Zn4SeS3 (space group P-43m), As_Zn center, an ordered alloy by DD-RSH-CAM (remark: a charge may not be stable) -> lowest stable charge state -2 e
Al7BN8 (space group Cm), Fe_Al center, an ordered alloy, on the 4b site with 4 N neighbours at a mean 1.90 Å by HSE (remark: a charge may not be stable; the carriers may be the host's own; a further charge may be stable; this method missed its lab check) -> lowest stable charge state -2 e
rock-salt PbSe (space group Fm-3m), Pt_Pb center by r²SCAN+rVV10 with HSE06 band edges (remark: a further charge may be stable; a charge may not be stable; this method missed its lab check) -> lowest stable charge state 0.00 e
HfZrO4 (space group P-1), Pt_Zr center, an ordered alloy by r²SCAN with HSE06 band edges -> lowest stable charge state -4 e
YAG (Y3Al5O12) (space group Ia-3d), Ce on Al's site, on the 16a site with 6 O neighbours at a mean 1.92 Å by HSE (remark: a charge may not be stable; the carriers may be the host's own; not checked against measurements) -> lowest stable charge state -1 e
cubic La2O3, B_O center by r²SCAN with HSE06 band edges (remark: a charge may not be stable) -> lowest stable charge state -3 e
zinc-blende BP (space group F-43m), Rh_B center by DD-RSH-CAM -> lowest stable charge state -1 e
rhombohedral Bi2Se3, Au_Bi center by r²SCAN+rVV10 with HSE06 band edges (remark: this method missed its lab check) -> lowest stable charge state -2 e
InAl3As4 (space group P-43m), Co on In's site, an ordered alloy by r²SCAN with HSE06 band edges (remark: this method missed its lab check) -> lowest stable charge state -1 e
Ta3N5 (space group Cmcm), Mn_Ta center, on the 8f site with 6 N neighbours at a mean 2.09 Å by HSE (remark: a lower state may be missing; a further charge may be stable; this method missed its lab check) -> lowest stable charge state -2 e
MgZn3Se4 (space group P-43m), Ti_i center, an ordered alloy by HSE (remark: a lower state may be missing; a further charge may be stable; this method missed its lab check) -> lowest stable charge state 0.00 e
zinc-blende AlSb, Bi-for-Al substitution by HSE -> lowest stable charge state 0.00 e
beta-Si3N4, Ta_Si center by HSE (remark: a charge may not be stable; the carriers may be the host's own; this method missed its lab check) -> lowest stable charge state -4 e
monoclinic HfO2 (space group P21/c), interstitial C by DD-RSH-CAM (remark: a lower state may be missing; a further charge may be stable; this method missed its lab check) -> lowest stable charge state -2 e
Mg3CdTe4 (space group P-43m), Cr on Mg's site, an ordered alloy by r²SCAN+rVV10 with HSE06 band edges (remark: this method missed its lab check) -> lowest stable charge state -1 e
GaAlSb2 (space group P-4m2), Cl_Sb center, an ordered alloy by HSE (remark: a charge may not be stable; a further charge may be stable) -> lowest stable charge state -1 e